SrGe2 (R-3m) | r²SCAN | d_NN(Ge–Ge) 2.56 angstrom | closest Sr–Ge contact distance 3.15 angstrom
BaSrAg₂S₂F₂ (P4mm, No. 99) | r²SCAN | closest Sr–F contact distance 2.48 angstrom | closest Ba–F contact distance 2.63 angstrom | closest Ag–S contact distance 2.68 angstrom
BaNi₂Si (Pmmn, No. 59) | r²SCAN | closest Ni–Si contact distance 2.34 angstrom | closest Ba–Ni contact distance 3.10 angstrom
Y₃CoGa₃ (C2/m, No. 12) | r²SCAN | closest Co–Ga contact distance 2.44 angstrom | d_NN(Ga–Ga) 2.59 angstrom | closest Y–Ga contact distance 2.96 angstrom